DFT results

formula & symmetry & case & theory & remark & result \\
\hline
sodium lanthanum titanate & No. 123 & - & LDA (VWN) & doubtful & hole mass (harmonic mean over directions) 1.236 m_e \\
WTiSi2 & P-6m2 & - & DFT (PBE) & - & density of states within about 0.2 eV of the Fermi level 0.467 states/eV per atom; mean Fermi velocity 4.369 10⁵ m/s; shear modulus (Hill average) 81.59 GPa; Young's modulus (Hill average) 210.9 GPa; elastic constant C11 220.8 GPa; elastic constant C12 110.1 GPa \\
VZnAs & C2 & - & r2SCAN meta-GGA & - & density of states within about 0.2 eV of the Fermi level 0.717 states/eV per atom \\
L12 Ni$_3$Ge & - & - & DFT-LDA & doubtful & density of states within about 0.2 eV of the Fermi level 0.458 states/eV per atom \\
MgCd2S2Se & P3m1 & - & HSE06@PBE & - & calculated band gap 1.91 eV \\
cobalt ferrite & No. 227 & P = 5 GPa & DFT (PBEsol) & - & density of states within about 0.4 eV of the Fermi level 0.793 states/eV per atom; spin polarisation near the Fermi level -91.33 %; largest spin moment on one atom 2.123 μB \\
SiGe3 & P3m1 & -1.5% biaxial strain in the (0001) plane & DFT (PBE) & - & volume 22.4 Å³/atom \\
AgCdSb & F-43m & - & DFT (PBEsol) & - & volume 23.3 Å³/atom \\
Pb$_2$YNbO$_6$ & No. 225 & constrained to the Ba$_2$YNbO$_6$ lattice & r2SCAN meta-GGA & - & calculated band gap 2.60 eV \\
Ta$_3$VO$_{10}$ & No. 6 & P = 15 GPa & r2SCANh & - & calculated smallest direct gap 2.913 eV \\
Rb4HfSe4 & P-43m & - & MACE-MPA-0 (machine-learned potential) & - & lowest optical phonon at the zone centre (negative if imaginary) 34.46 cm⁻¹ \\
ScAlN2 & I-42d & - & DFT (PBE) & doubtful: it includes the strain energy of another functional's geometry & formation energy -1.43 eV/atom \\